{"formula": "GaClF₂", "sg": "P1̄", "xc": "HSE06+D3", "calculated least direct gap [eV]": 4.64, "calculated band gap with spin-orbit coupling [eV]": 4.63, "density [g/cm³]": 3.34, "energy above competing phases [meV/atom]": 22}
{"formula": "CdBiO₂Cl", "sg": "P4mm", "xc": "DFT-HSE06", "calculated band gap [eV]": 2.96}
{"formula": "HgTiTeO6", "sg": "R3", "xc": "DFT-r2SCAN", "calculated band gap [eV]": 2.03}
{"formula": "Ca₃SiO₅", "sg": "P4/ncc", "xc": "DFT-HSE06", "calculated least direct gap [eV]": 5.72}
{"formula": "Ti4NiCd2", "sg": "I4/mmm", "xc": "DFT-r2SCAN", "formation energy [eV/atom]": -0.16}
{"formula": "Li4Ca3Ge2N6", "sg": "C2/m", "case": "(001) surface", "xc": "DFT-r2SCAN", "surface energy [J/m2]": 0.97}
{"formula": "K₂ZrO₄", "sg": "Cmcm", "xc": "DFT-r2SCAN", "net magnetic moment [μB/atom]": 0.00}
{"formula": "L12 Al₃Sc(111) surface", "sg": "Pm3̄m", "xc": "DFT-r2SCAN", "work function [eV]": 4.37}
{"formula": "Cs2CuP", "sg": "Cmcm", "xc": "DFT-HSE06", "calculated least direct gap [eV]": 1.80, "calculated band gap with spin-orbit coupling [eV]": 1.58}
{"formula": "Tl₃Si₂₆", "sg": "P3m1", "xc": "r2SCAN+rVV10", "volume [Å³/atom]": 21.2}
{"formula": "MoTeSe(101̄5) surface", "sg": "P6̄m2", "xc": "r2SCAN+rVV10", "remark": "may be polar", "surface energy [J/m2]": 0.89}
{"formula": "HfNBr", "sg": "Pmmn", "case": "Sc on Hf's site", "xc": "derived from HSE06 and from a hydrogen-like model (on r2SCAN+rVV10's band mass)", "distance of the dopant's acceptor level from the nearer band edge [eV]": 0.06}
{"formula": "WC-type HfS", "sg": "P6̄m2", "xc": "DFT-r2SCAN", "volume [Å³/atom]": 17.1}
{"formula": "InAl3Sb4", "sg": "Pmn21", "xc": "r2SCAN+rVV10", "formation energy [eV/atom]": -0.22}
{"formula": "Mo₈IrSc₇O₃₂", "sg": "C2/m", "xc": "DFT-r2SCAN", "shear modulus [GPa]": 95, "Young's modulus [GPa]": 249}
{"formula": "ScNdO₃", "sg": "Pnma", "xc": "DFT-r2SCAN", "electronic permittivity": 4.53, "lowest optical vibration at Γ [cm⁻¹]": 91, "highest vibration at Γ, with the longitudinal shift [cm⁻¹]": 670}